Computed values

[B2GP-PLYP-D3(BJ)//ωB97X-D3(BJ)] dissociation of gaseous WF2(OH) into WF2 and OH (remark: not checked against measurements; a ground state's spin is unsure): bond dissociation energy at 0 K = 4.32 eV
[r2SCAN] amorphous InGaZnO4 (cooled at 270 K/ps), O atom (bonded to 1 In, 1 Ga and 1 Zn; 2.59 Å from the defect) at an O vacancy holding one H (charge -1; as H on metal; the missing O was bonded to 1 In, 1 Ga and 2 Zn; nearest metals Ga at 1.9 Å, Zn at 2.1 Å, In at 2.3 Å, Ga at 2.4 Å and Zn at 2.5 Å) (remark: not checked against measurements; a learned potential made the glass; metals trap two of the electrons, and in HSE06 such forms are almost never as stable as charge +1; without the cell's charged background, about 0.2 eV higher per unit of positive charge; with the core hole its sign may differ): ΔEB(O 1s, initial state) with respect to the pristine-film O average = -0.23 eV, initial-state O 1s core-level binding energy shift relative to the same atom in the defect-free structure = 0.09 eV
[r2SCAN+rVV10] a free-standing (10-10) film of 12 cation layers cut from α (corundum, R-3c) Al2O3, indexed on a 4.8 × 4.8 × 13.0 Å cell, with 2 H2O taken up on each face per 62 Å² cell (remark: not checked against measurements): interlayer spacing between cation layers 1 and 2 (numbered from the surface, averaged over both faces) = 1.353 Å, interlayer spacing between cation layers 2 and 3 (numbered from the surface, averaged over both faces) = 1.411 Å, interlayer spacing between cation layers 3 and 4 (numbered from the surface, averaged over both faces) = 1.360 Å, interlayer spacing between cation layers 4 and 5 (numbered from the surface, averaged over both faces) = 1.375 Å, interlayer spacing between cation layers 5 and 6 (numbered from the surface, averaged over both faces) = 1.369 Å, interlayer spacing between cation layers 6 and 7 (numbered from the surface, averaged over both faces) = 1.374 Å
[LDA] TiO2/ZrO2 superlattice (rutile phase, (100) stacking), 2 and 1 cation planes in turn, stress-free, space group Pnn2, the ideal rutile cell's axes (remark: the same calculation in PBEsol on the r2SCAN+rVV10 structure missed its lab check; the rutile cell can't hold a distortion that may lower it): electronic contribution to the permittivity along a = 6.38, high-frequency relative permittivity ε∞ in the b direction = 6.45, ε∞ (E ∥ c) = 7.01
[r2SCAN ΔSCF] m-hafnia, C incorporated on the O sublattice paired with Sn incorporated on the Hf sublattice (CO–SnHf), charge -2, on the O site with 4 Hf at 2.14 to 2.25 Å, atom: Hf with 6 O at 2.08 to 2.27 Å and 1 C at 2.18 Å, 2.2 Å from the defect (remark: such values missed their lab check, which had only other elements; the frozen core may make Hf's shifts 10 to 20% too large): Hf 4f binding energy shift with respect to the pristine bulk = -1.35 eV, Hf 4f initial-state CLS vs. defect-free bulk = -1.09 eV, screening contribution to the Hf 4f binding-energy shift with respect to the pristine crystal = -0.26 eV
[PBEsol] α-cristobalite SiO2(101) surface with 4.9 single silanol groups per nm², band of the bend of OH bonded to Si (the 2nd highest in wavenumber of 3 such; one mode per cell) at the reacting site after the step O-H* + SiMe2(NMe2)2 → O-SiMe2(NMe2)* + HNMe2, 1.6 nm² supercell (remark: not checked against measurements; the product may have lower forms; rough, from few k-points): total in-plane IR intensity per cell (both components added) = 14 km/mol
[PBE0-D3(BJ)//ωB97X-D3(BJ)] the gas-phase dissociation nBu → 1-C4H8 + H, parent molecule: butyl radical (remark: not checked against measurements): bond dissociation energy at 0 K = 1.50 eV
[scalar-relativistic r2SCAN] an isolated pair of neutral Mn and Ba atoms, lowest electronic state found, positive if the Ba end is positive: net electric dipole at a pair distance of 2.2 Å = 5.47 D, net electric dipole at a pair distance of 2.4 Å = 5.33 D, net electric dipole at a pair distance of 2.6 Å = 5.56 D
[ωB97M-V/C-PCM//B3LYP-D4] Ge-O bond breaking by H2O in the water-solvated Ge(OH)3-OGeH3 cluster model of GeO2, associative pathway in pure water, 3 extra explicit H2O (remark: this method missed its lab check; in ωB97M-V/SMD it lies below a neighboring minimum, so is no barrier from that side): Gibbs free energy of the first transition state (Ge-O bond formation) relative to the separated reactants at 25 °C = 33.4 kJ/mol, Gibbs free energy of TS2 (2 H transfers) relative to the separated reactants at 25 °C = 69.0 kJ/mol, ΔG‡ for H transfer via TS3 measured from the separated reactants at 25 °C = 61.2 kJ/mol
[r2SCAN] a-InGaZnO (In:Ga:Zn = 2:3:1), O atom (neighbours Ga at 1.96 Å (which has 5 O), In at 2.05 Å (5 O), In at 2.09 Å (6 O)), melt-quench model no. 2, without defects (remark: not checked against measurements; a learned potential made the glass): ΔEB(O 1s, initial state) with respect to the pristine-film O average = -0.67 eV
[r2SCAN+rVV10] BuNH2 adsorbed on bare W(110), coverage 0.88 per nm², intact: Q_Bader(adsorbate), net = 0.01 e, adsorbate-induced work function change = -1.14 eV
[B2GP-PLYP-D3(BJ)//ωB97X-D3(BJ)] gas-phase dissociation WF6(SMe2) → WF6 + Me2S (remark: not checked against measurements): bond dissociation energy at 0 K = 0.19 eV
[r2SCAN] V_O near the interface of HfO2/SiO2 on Si0.5Ge0.5(001) pseudomorphically strained to Si, 0.1 Å into the amorphous SiO2 from interface 1, the upper (001) face of Si0.5Ge0.5 against SiO2, at a site bonded to 2 Si (remark: one site in one model; not converged with the cell's size; the same calculation in HSE06 missed its lab check): U_eff = E(q+1) + E(q−1) − 2E(q) at q = -1 = -1.65 eV
[r2SCAN-D4//ωB97X-D3(BJ)] the gas-phase dissociative electron attachment e⁻ + Sn(tBu)(NMe2)3 → Sn(tBu)(NMe2)2 + NMe2⁻ (remark: not checked against measurements): thermochemical threshold at 0 K = 1.62 eV
[ωB97M-V without VV10//ωB97X-D3(BJ)] gaseous CH2FCHF, name: 1,2-difluoroethyl radical: permanent dipole moment (PDM) = 2.00 D
[r2SCAN] amorphous In-Zn-O with In:Zn = 1:3, Zn atom (bonded to 5 O; to 4 O without the defect; 2.72 Å from the defect) at interstitial H (charge -1; as a hydroxyl; nearest metals Zn at 2.3 Å, Zn at 2.4 Å, Zn at 2.5 Å, Zn at 2.7 Å and Zn at 2.9 Å) (remark: not checked against measurements; a learned potential made the glass; it may ionize in a larger cell; metals trap two of the electrons, and in HSE06 such forms are almost never as stable as charge +1; includes a lasting rearrangement of the glass; without the cell's charged background, about 0.2 eV higher per unit of positive charge; with the core hole its sign may differ): ΔEB(Zn 1s, initial state) with respect to the pristine-film Zn average = -0.42 eV, initial-state Zn 1s core-level binding energy shift relative to the same atom in the defect-free structure = -0.16 eV
[r2SCAN+rVV10] (Zn, Hf) co-doped layered hexagonal AlN with 8.33% Zn and 8.33% Hf on the cation sites, layers held flat, σ = 0, single SQS configuration, Al40Zn4Hf4N48 (remark: not checked against measurements): a-axis lattice parameter = 3.335 Å, c-axis lattice constant = 4.254 Å
[binary-encounter-Bethe (BEB) theory on Hartree-Fock orbitals with an ωB97M-V threshold] gaseous InCpMe, name: (cyclopentadienyl)(methyl)indium (remark: not checked against measurements): maximum total electron-impact ionization cross section = 18.6 Å², energy of the electron-impact ionisation cross-section maximum = 71 eV
[r2SCAN+rVV10] isolated GaN(110) slab of 3 cation planes built from the B1 (Fm-3m) phase, zero adsorbate coverage (remark: not checked against measurements): interlayer spacing between cation layers 1 and 2 (numbered from the surface, averaged over both faces) = 1.447 Å
[r2SCAN+rVV10 with PBEsol's Born charges and ε∞] perovskite SrTiO3:Ba (1 Ba_Sr per 4 f.u.), (111) film at +2% biaxial strain, space group Pm, pseudocubic axes a ≤ b ≤ c, single domain at 0 K and fixed strain (remark: this method missed its lab check; for one orientation of the dopants; the cell is polar, so this may be a frozen ferroelectric's response; omits the quantum motion that keeps real SrTiO3 non-polar): average static dielectric constant = 79.0, static dielectric constant perpendicular to the film = 68.6, static dielectric constant along a = 61.3, static dielectric constant along b = 87.9, static relative permittivity along the c axis = 87.9
[HSE06 on r2SCAN geometries] amorphous Ga-Zn-O with Ga:Zn = 1:2, Zn atom (neighbours O at 1.90, 1.98 and 2.10 Å; H at 1.68 Å; nearest metal Zn at 2.78 Å; 1.68 Å from the defect) at an O vacancy holding one H (charge 0; as H on metal; the missing O was bonded to 1 Ga and 3 Zn; nearest metals Ga at 2.0 Å, Zn at 2.0 Å, Zn at 2.3 Å, Zn at 2.6 Å and Ga at 3.5 Å) (remark: not checked against measurements; a learned potential made the glass; the isotropic part lacks core polarization; this form is never the stable one in HSE06): isotropic part of the ⁶⁷Zn hyperfine interaction = 15.6 MHz, smallest-magnitude principal value of the ⁶⁷Zn hyperfine tensor = 14.2 MHz, ⁶⁷Zn hyperfine tensor eigenvalue of second-largest magnitude = 14.6 MHz, principal ⁶⁷Zn hyperfine coupling constant of largest magnitude = 17.9 MHz
[r2SCAN+rVV10] polar orthorhombic (Pca21) HfO2 with N on 3.12% of the anion sites and F on 3.12% of the anion sites, stress-free, Hf32O60N2F2 cell (remark: not checked against measurements): a-axis lattice parameter = 5.232 Å, unit-cell dimension along the b axis = 5.026 Å, c-axis lattice constant = 5.060 Å
[HISS] Cl-doped amorphous In-Zn-O (one Cl_O, In:Zn = 2:1), O site, first-shell In at 2.10, 2.18, 2.26 and 2.26 Å in the undefected cell (remark: a learned potential made the glass; not checked against measurements; one site in one model; the ion has left its site, so it's more like an interstitial near a neutral vacancy): (1-/1+) transition level below the conduction band = -0.77 eV
[ωB97M-V//ωB97X-D3(BJ)] gas-phase ion-pair formation e⁻ + Sc(vinyl)Cl2 → ScCl2⁺ + C2H3⁻ + e⁻ (remark: not checked against measurements): thermochemical threshold at 0 K = 9.98 eV